compound  system  method  remark  result
solid Cd2(C12H28NP2Se2)2(Me)2 (C12H28NP2Se2 has SMILES CC(C)P(=[Se])(N=P([Se-])(C(C)C)C(C)C)C(C)C)  molecular crystal, space group P-1, 1 formula unit per primitive cell  rev-vdW-DF2  this method missed its lab check on differences between like compounds; melting and decomposition are ignored; this method overstates metal-organics' vapor pressures, on average over tenfold; this functional's sublimation energies depend on the pseudopotentials  base-10 logarithm of the vapor pressure in Pa at 25 °C -7.5; base-10 logarithm of the vapor pressure in Pa at 150 °C 0.0; base-10 logarithm of the vapor pressure in Pa at 200 °C 1.9; base-10 logarithm of the vapor pressure in Pa at 250 °C 3.4; sublimation point at 1 Torr 480 K
a-In–Ga–Zn–O with cation ratio In:Ga:Zn = 1:2:1  O atom (bonded to 2 In, 1 Ga and 1 Zn; 3.61 Å from the defect) at an O vacancy (charge +2; the missing O was bonded to 1 In, 1 Ga and 1 Zn; nearest metals Zn at 2.4 Å, Ga at 2.8 Å, In at 2.9 Å, Ga at 3.1 Å and Ga at 3.2 Å)  DFT (r2SCAN)  not checked against measurements; a learned potential made the glass; without the cell's charged background, about 0.2 eV higher per unit of positive charge; with the core hole its sign may differ  initial-state O 1s core-level binding energy shift relative to the O average in the defect-free film 0.00 eV; change in the atom's initial-state O 1s binding energy on introducing the defect 0.12 eV